Simulation summary

With BEEF-vdW, we obtain for Sr5SeS3Te (space group Cm) (remark: doubtful) an electron effective mass m* of 0.43 m0.
Calculations on ordered In0.4Al0.6As0.6P0.4 (space group R3m, rhombohedral) with optB88-vdW yield an electron effective mass m* of 0.10 m0.